Calculated properties

| formula | space group | case | functional | remark | result |
|---|---|---|---|---|---|
| a-InGaZnO (In:Ga:Zn = 10:1:1) | - | O atom (bonded to 2 In and 1 Ga; 2.65 Å from the defect) at interstitial H (charge -1; as H on metal; nearest metals In at 1.8 Å, In at 2.7 Å, In at 2.7 Å, In at 3.1 Å and In at 3.1 Å) | LAK on r2SCAN geometries | such values missed their lab check; a learned potential made the glass; usually not the lowest form at this charge | electric quadrupole coupling constant C_Q of the O-17 nucleus 4.61 MHz |
| zinc-blende ZnSe | F-43m | Ta on Zn's site | DD-RSH-CAM | - | d_NN(Ta–Se) at q = 0 2.50 angstrom; off-center distance of the Ta dopant, charge state 0 0.32 angstrom |
| gaseous ZrCpF | - | name: (cyclopentadienyl)fluorozirconium | B2GP-PLYP-D3(BJ)//ωB97X-D3(BJ) | not checked against measurements | IE_v 6.14 eV; adiabatic IP 6.09 eV; E(neutral) − E(anion) with both at the neutral equilibrium geometry 0.45 eV |
| gas-phase reaction GeCl3(OiPr) → GeCl3 + OiPr | - | - | PBE0-D3(BJ) | - | Ge-O bond length to the leaving ligand in the reactant 1.731 angstrom; total Mayer-Wiberg bond order to the leaving ligand 0.82; relaxed force constant of the dissociating bond 446 N/m; Bader fragment charge of the leaving ligand before dissociation -0.56 e; electronic dissociation energy to frozen fragments 364 kJ mol⁻¹ |
| amorphous SiO2 with 4.1 OH per nm² | - | reaction O-H* + MoO2Cl2 → O-MoO2Cl* + HCl at a full inhibitor layer of aniline (bound by aniline + OH* → C6H6N* + H2O; 3.4 per nm²), less one molecule per cell,, 1.45 nm² cell | rev-vdW-DF2//r2SCAN+rVV10 | not checked against measurements; one patch of a glass that a learned potential made; the slab has a lower form | TS energy relative to separated reactants 0.36 eV; activation energy from the adsorbed state 0.94 eV; final-state energy with products adsorbed, relative to reactants at infinite separation -0.01 eV; reaction energy from the separated reactants to the separated products 0.20 eV |
| a-InGaZnO (In:Ga:Zn = 2:2:1) | - | O atom (bonded to 1 In and 2 Ga; 3.85 Å from the defect) at interstitial H (charge +1; as a hydroxyl; nearest metals Zn at 2.5 Å, Zn at 2.7 Å, Ga at 2.8 Å, In at 2.8 Å and In at 2.9 Å) | r2SCAN | not checked against measurements; a learned potential made the glass; without the cell's charged background, about 0.2 eV higher per unit of positive charge; with the core hole its sign may differ | initial-state ΔBE(O 1s) vs. the O mean in the defect-free film 0.17 eV; initial-state O 1s core-level binding energy shift relative to the same atom in the defect-free structure 0.10 eV |
| TiSi | Pnma, no. 62 | unsupported (001) film with a thickness of 0.5 nm, made, 8 atomic layers, both faces Si/Ti-terminated and cut 1.13 Å above the next Si/Ti layer, 300 K, current along [100] | PBEsol on rescaled r2SCAN geometries | not checked against measurements | ballistic conductance per width G/W at -0.2 eV relative to the Fermi level 2.01 G₀/nm; ballistic conductance per width G/W at -0.1 eV relative to the Fermi level 2.07 G₀/nm; ballistic conductance per width G/W at +0.1 eV relative to the Fermi level 2.95 G₀/nm; ballistic conductance per width G/W at +0.2 eV relative to the Fermi level 2.77 G₀/nm |
| gaseous Ta(NtBu)(NMe2)3 | - | name: (tert-butylimido)tris(dimethylamido)tantalum | ωB97M-V without VV10//ωB97X-D3(BJ) | not checked against measurements | electronic contribution to the mean static polarizability 31.2 Å3 |
| gaseous MoMe | - | name: methylmolybdenum | binary-encounter-Bethe (BEB) theory on Hartree-Fock orbitals with an ωB97M-V threshold | not checked against measurements; Hartree-Fock's electronic state may differ from DFT's | electron-impact ionization rate constant (Maxwellian EEDF, T_e = 2 eV) 8.8e-16 m³/s; electron-impact ionization rate constant (Maxwellian EEDF, T_e = 3 eV) 4.7e-15 m³/s; electron-impact ionization rate constant (Maxwellian EEDF, T_e = 5 eV) 2.2e-14 m³/s; electron-impact ionization rate constant (Maxwellian EEDF, T_e = 10 eV) 8.6e-14 m³/s |
| reaction between surface-bound Ta(NH)I5 and one hydrogen adatom to give Ta(NH)I4 and HI, both adsorbed, on the N-terminated (10-11) face of epsilon-phase TaN | - | - | harmonic transition-state theory on RPBE//rev-vdW-DF2 | the barrier may be far too high, as the path may not begin at the reactant's lowest pose; probably too high; only an estimate, as no saddle converged | log₁₀(k_−1/s⁻¹), reverse step, per site with θ = 1 for each reacting adsorbate, T = 300 °C -9.4 |
| substitutional O on one Si site 0.4 Å below the Si-terminated NbSi2(10-12) surface | - | O relaxes off the site | BEEF-vdW on rescaled rev-vdW-DF2 geometries | the same calculation in rev-vdW-DF2 missed its lab check on pure metals | reaction energy for substituting O for Si, consuming H2O(g) and releasing H2(g) and Si(s) -0.50 eV; energy of segregation from the corresponding site 4.1 Å deep to this site (negative if favorable) -3.36 eV |
| amorphous Ga2O3 | - | O atom (bonded to 3 Ga; to 2 Ga without the defect; 3.65 Å from the defect) at interstitial H (charge -1; as a hydroxyl; nearest metals Ga at 2.5 Å, Ga at 2.5 Å, Ga at 2.6 Å, Ga at 2.7 Å and Ga at 2.7 Å) | LAK on r2SCAN geometries | such values missed their lab check; a learned potential made the glass; metals trap two of the electrons, and in HSE06 such forms are almost never as stable as charge +1; includes a lasting rearrangement of the glass | electric quadrupole coupling constant C_Q of the O-17 nucleus 4.53 MHz |
| dimerized Si(100) slab (2×1 reconstruction, one terminal H per dimer atom) | - | band of the umbrella of CH3 bonded to N (one mode per cell) at the reacting site after the step Si-H* + Hf(NEtMe)4 → Si-NEtMe* + HfH(NEtMe)3, 1.2 nm² cell | r2SCAN+rVV10 | the product may have lower forms | harm. freq. 1440 cm-1 |
| superlattice built from repeated rutile TiO2/SnO2 (001) bilayers | - | 3 and 3 cation planes in turn, stress-free, space group Amm2, the ideal rutile cell's axes a ≤ b, single domain at 0 K and fixed strain | LDA | the same calculation in r2SCAN+rVV10 missed its lab check; the cell is polar, so this may be a frozen ferroelectric's response; undoped rutile TiO2 comes out much too soft | Tr(ε_static)/3 64.4; out-of-plane static relative permittivity 24.6; static k-value in the a direction 84.3; b-axis static k value 84.3; total (ionic + electronic) dielectric constant in the c direction 24.6 |
| gas-phase dissociative electron attachment e⁻ + ZnEt(tBu) → ZnEt + tBu⁻ | - | - | ωB97M-V//ωB97X-D3(BJ) | not checked against measurements | thermochemical reaction threshold ΔE(0 K) 2.62 eV |
| gas-phase electron-impact dissociative ionization e + GeH(OH) → GeH⁺ + OH + 2e | - | - | r2SCAN-D4//ωB97X-D3(BJ) | not checked against measurements | thermochemical reaction threshold ΔE(0 K) 12.21 eV |
| Al7BN8 | Cm, no. 8 | Si replacing Al, an ordered alloy, on the 4b site with 4 N neighbours at a mean 1.88 Å, with the pure elements as reservoirs | rev-vdW-DF2 with HSE06 band edges | a lower state may be missing; not checked against measurements | defect formation energy with E_F halfway between the VBM and CBM 0.16 eV; lowest-formation-energy charge state at midgap 1 e |
| amorphous In-Ga-Zn oxide (In:Ga:Zn = 5:1:6) | - | Zn atom (bonded to 4 O at 1.93 to 2.03 Å), defect-free, quenched sample 1 | r2SCAN | such values missed their lab check; a learned potential made the glass | C_Q(⁶⁷Zn) -14.0 MHz; asymmetry parameter η of the electric field gradient tensor 0.65 |
| P21/c Hf0.5Zr0.5O2 | - | clamped to the polar phase's (101) plane at +3% biaxial strain, in its own lowest orientation, one quasi-random Hf16Zr16O64 cell | r2SCAN+rVV10 | not checked against measurements | mean static relative permittivity at constant strain 18.7; static permittivity normal to the film (at fixed strain, with its long axis at about 45° to the film's normal, its twofold axis in the film's plane and the normal within its obtuse angle) 20.2; average high-frequency dielectric constant ε_∞ 4.85; lowest principal low-frequency permittivity at constant strain, electronic plus ionic 15.9; intermediate principal static κ at fixed strain 19.1; largest principal static ε_r at constant strain 21.2 |
| wurtzite Al0.75Sc0.25N with O on 6.25% of the anion sites and compensating vacancies on 2.08% of the cation sites | - | (0001) film at -3% biaxial strain, one quasi-random Al35Sc12N45O3 cell | r2SCAN+rVV10 | - | Al effective coordination number 4.0; mean bond length of aluminum atoms 1.872 angstrom; Sc effective coordination number 4.0; mean bond length of scandium atoms 2.046 angstrom; N effective coordination number 3.8; mean bond length of nitrogen atoms 1.902 angstrom |
| beta-ZrF4 (100) | - | reaction Zr* + 4 F* + 4 Al(CH3)3(g) → Zr vacancy + Zr(CH3)4(g) + 4 AlF(CH3)2(g) at a top Zr atom (originally bonded to 6 F), 1.54 nm² cell | rev-vdW-DF2//r2SCAN+rVV10 | r2SCAN+rVV10 missed its lab check on which materials etch | energy change of the overall reaction per etched atom 3.97 eV |
| dissociative electron attachment to gas-phase RuO2H yielding Ru(O)H⁻ + O | - | - | CCSD(T)//ωB97X-D3(BJ) | not checked against measurements; some of this molecule's thresholds have a large triples correction; a ground state's spin is unsure | thermochemical reaction threshold ΔE(0 K) 3.97 eV |
| beta-Si3N4 | - | interstitial Ti atom, net spin 2 μB at charge 0 and 1 μB at charge -1, in a metastable form at charge 0 | HSE06 | one charge is never the lowest (negative U) | mass-weighted lattice relaxation ΔQ between the 0 and -1 charge states 2.78 amu^½ Å; ΔR_max between charge states 0 and -1 0.36 angstrom |
| H⁻ formation from gaseous HCOCl by electron-induced ion-pair dissociation, leaving ClCO⁺ | - | - | ωB97M-V//ωB97X-D3(BJ) | not checked against measurements | thermochemical reaction threshold ΔE(0 K) 11.40 eV |
| EtOH adsorbed on amorphous Si2N2O with 1.7 NH2, 3.4 OH and 3.4 NH per nm² | - | coverage 0.85 per nm², intact | r2SCAN+rVV10 | one small patch, and a learned potential made the glass; the surface is metastable, as it has a lower form | deformation energy of the substrate 0.15 eV; E_def(adsorbate) 0.02 eV; adsorbate-slab interaction energy, excluding deformation energies -1.12 eV; nonlocal vdW term of the adsorption energy -0.20 eV |
| reaction Rh(cod)(Cp)* → Rh(cyclo[CH2CH2CHCHCH2CHCHCH])(Cp)* + H* on Rh(111) precovered with 3.8 NH per nm² | - | 1.57 nm² cell, cod: 1,5-cyclooctadiene | r2SCAN+rVV10//rev-vdW-DF2 | the same calculation in rev-vdW-DF2 missed its lab check on clean surfaces' barriers; the slab's lower magnetic state isn't used | activation energy from the adsorbed reactant 0.55 eV |
| MoH2Cp adsorbed on Si-terminated Mo3Si(110) | - | - | rev-vdW-DF2 | this method missed its lab check | formation energy relative to Mo(s), CH4(g) and H2(g) 3.98 eV |
| elementary step AlCl2* → AlCl* + Cl* at the Al/Co-terminated (110) surface of CoAl | - | - | rev-vdW-DF2 | - | Al-Cl bond length in the transition state (breaking bond) 2.54 angstrom; ν_imag of the transition state (magnitude, slab frozen) 17 cm-1; net atomic Bader charges summed over the adsorbate in the transition state 0.26 e; ZPE correction to E_a,fwd -0.01 eV |
| atomic H adsorbed on hydroxylated α-Al2O3(0001), with 15.3 bridging OH per nm² | - | coverage 0.73 per nm² | r2SCAN+rVV10 | - | deformation energy of the substrate 0.01 eV; adsorbate-slab interaction energy, excluding deformation energies -0.17 eV; nonlocal vdW term of the adsorption energy -0.04 eV; ΔE_ZPE on adsorption 0.06 eV; top harmonic vibrational wavenumber of the adsorbate 428 cm-1 |
| m-phase HfO2 (P21/c) containing lanthanum at 3.12% and tantalum at 3.12% of all cations | - | stress-free, one quasi-random Hf30LaTaO64 cell | r2SCAN+rVV10 | - | mean static relative permittivity at constant strain 18.0; lowest principal low-frequency permittivity at constant strain, electronic plus ionic 14.7; intermediate principal static κ at fixed strain 18.8; largest principal static ε_r at constant strain 20.5 |
| Ir(CO)2 + H channel of gas-phase IrH(CO)2 dissociation | - | - | ωB97M-V//ωB97X-D3(BJ) | not checked against measurements; includes a large, rough spin-orbit shift | BDE at 0 K 2.66 eV |
| the gas-phase dissociation AsH2(tBu)⁺ → AsH(tBu) + H⁺ | - | - | ωB97M-V//ωB97X-D3(BJ) | not checked against measurements | dissociation energy D_0 8.04 eV |